Computed values

hydroxylated α-cristobalite SiO2(101) (single silanols, 4.9 OH/nm²), band of the symmetric C-H stretch of CH3 bonded to C (mixed with the symmetric C-H stretch of CH2 bonded to C and N; 2 modes per cell) at the reacting site after the step O-SiMe3* + SiH2(NEt2)2 → O-SiH2(NEt2)* + SiMe3(NEt2) (earlier: SiMe3(NMe2) binds at O-H and loses NMe2 as HNMe2), cell area 1.6 nm²
functional: DFT (PBEsol)
remark: such values missed their lab check in r2SCAN+rVV10; the product may have lower forms
mean harmonic wavenumber weighted by IR intensity: 2952 1/cm

diamond (carbon), (C_i + C_i) complex, charge -1, C1 symmetry, local vibrational mode: the 7th highest of 9 found about its light atoms
functional: DFT (r2SCAN)
harmonic wavenumber: 1452 1/cm

Ge(100)-(2×1), with one SH and one H on each dimer, and every SH on the same side of the row, band of the symmetric N-C stretch of CH3 bonded to N (3 modes per cell) at the reacting site after the step S-H* + Hf(NMe2)4 → S-Hf(NMe2)3* + HNMe2, 1.3 nm² cell
functional: rev-vdW-DF2
remark: the product may have lower forms
mean harmonic wavenumber weighted by IR intensity: 939 1/cm

clean (0001) face of α-phase Al2O3, band of the Al-O stretch of O bonded to two Al and Hf (one mode per cell) at the reacting site after the step HfCl4 → HfCl3* + Cl*, cell area 1.4 nm²
functional: DFT (PBEsol)
remark: such values missed their lab check in r2SCAN+rVV10; other bonds also changed, which the equation doesn't show; the product may have lower forms; less sure, as it couples to atoms that were held
harmonic wavenumber: 722 1/cm

(10-10) surface of AlN with one NH2 group bonded to each outermost aluminum and one hydrogen atom to each outermost nitrogen, band of the rock of CH3 bonded to N (mixed with the rock of CH3 bonded to C; the lower in wavenumber of 2 such; 4 modes per cell) at the reacting site after the step N-H* + Hf(NEtMe)4 → N-Hf(NEtMe)3* + HNEtMe, cell area 0.9 nm²
functional: rev-vdW-DF2
remark: the product may have lower forms
mean harmonic wavenumber weighted by IR intensity: 1086 1/cm

hydroxylated (-111)-oriented monoclinic HfO2 surface with 2.3 × 10¹⁴ terminal and 2.3 × 10¹⁴ bridging OH per cm², band of the bend of OH bonded to Hf (one mode per cell) at the reacting site after the step O-H* + RuCp2 → O-Ru(C5H5)* + CpH, cell area 1.3 nm²
functional: rev-vdW-DF2
remark: such values missed their lab check in r2SCAN+rVV10; the product may have lower forms
harmonic wavenumber: 708 1/cm

Ru(0001) covered by a quarter monolayer of hcp-hollow O in a (2×2) structure, band of the antisymmetric C-H stretch of CH3 bonded to N (the lower in wavenumber of 2 such; 2 modes per cell) at the reacting site after the step SiMe3(NMe2) → SiMe3* + NMe2*, cell area 1.0 nm²
functional: rev-vdW-DF2
remark: such values missed their lab check in r2SCAN+rVV10; the product may have lower forms
mean harmonic wavenumber weighted by IR intensity: 2949 1/cm

anatase titanium(IV) oxide (I4_1/amd), (Y_Ti + H_i) complex, charge 0, C1 but nearly Cs symmetry, local vibrational mode: the 2nd highest of 2, a bend or wag of H across its bond to O
functional: DFT (r2SCAN)
harmonic wavenumber: 944 1/cm
harmonic vibrational frequency with ¹⁸O substituted for ¹⁶O at an O site 0.97 Å from the defect H atom: 942 1/cm

bare (111)-oriented Rh, band of the bend of CH bonded to two C and Rh (mixed with the C-C stretch of CH bonded to two C and Rh; the 3rd highest in wavenumber of 6 such; 2 modes per cell) at the reacting site after the step RuCp2 → Ru(C5H5)* + C5H5*, cell area 1.0 nm²
functional: r2SCAN+rVV10
remark: such values missed their lab check in r2SCAN+rVV10; the product may have lower forms
mean harmonic wavenumber weighted by IR intensity: 1050 1/cm
vibrational wavenumber in the harmonic approximation with hydrogen exchanged for deuterium: 745 1/cm

NH2/NH-terminated β-Si3N4(0001) (6.0 NH2 nm⁻², 6.0 NH nm⁻²), band of the antisymmetric N-H stretch of weakly hydrogen-bonded NH2 bonded to Si (3 modes per cell) at the reacting site before the step N-H* + Ru(EtCp)(dmpd) → N-Ru(EtCp)* + Hdmpd (dmpd = 2,4-dimethylpentadienyl), cell area 1.5 nm²
functional: DFT (PBEsol)
remark: such values missed their lab check in r2SCAN+rVV10
mean harmonic wavenumber weighted by IR intensity: 3509 1/cm

bare (110)-oriented Mo, band of the wag of H bonded to Mo and Si (one mode per cell) at the reacting site after the step SiH3(NiPr2) → SiH3* + NiPr2*, cell area 1.1 nm²
functional: DFT (PBEsol)
remark: such values missed their lab check in r2SCAN+rVV10; the product may have lower forms
harmonic wavenumber: 296 1/cm

Ir(111) + 1/4 ML O (fcc hollows, 2×2), band of the O-H stretch of weakly hydrogen-bonded OH bonded to two Ir (one mode per cell) at the reacting site after the step Ru(EtCp)2 → C14H17Ru* + H* (Ru(EtCp)2 dissociates at a C-H bond of an ethyl's CH3), cell area 1.0 nm²
functional: r2SCAN+rVV10
remark: such values missed their lab check in r2SCAN+rVV10; the product may have lower forms
harmonic wavenumber: 3622 1/cm
vibrational wavenumber in the harmonic approximation with hydrogen exchanged for deuterium: 2636 1/cm

monoclinic zirconium(IV) oxide (P2_1/c), (Ca_Zr + Si_Zr) complex, charge -2, C1 symmetry, local vibrational mode: the highest of 3, mainly a stretch of O-Si
functional: PBEsol at r2SCAN's lattice
remark: its lab check passed, but had no case like this
harmonic wavenumber: 946 1/cm

otherwise H-passivated (111) surface of Si, band of the antisymmetric Si-H stretch of SiH2 bonded to Cl and Si (one mode per cell) at the reacting site after the step SiH2Cl2(g) → SiH2Cl* + Cl* (at two neighbouring top atoms (bare Si and bare Si)), cell area 1.2 nm²
functional: DFT (PBEsol)
remark: the product may have lower forms
harmonic wavenumber: 2152 1/cm

zinc-blende InP (F-43m), Si on In's site next to a vacancy of P, charge 0, Cs symmetry, local vibrational mode: the 6th highest of 6, in a phonon gap
functional: DFT (r2SCAN)
remark: its lab check passed, but had no case like this
harmonic wavenumber: 189 1/cm
harmonic LVM frequency ω with ³⁰Si instead of ²⁸Si as the defect Si atom: 188 1/cm

cuprite (red copper oxide), (V_O + H_i) complex, charge -1, C2v symmetry, local vibrational mode: the highest of 2
functional: DFT (r2SCAN)
harmonic wavenumber: 1217 1/cm
ω_harm (72-site cell, 1 k-point): 1262 1/cm
ω_harm (defect H → D): 871 1/cm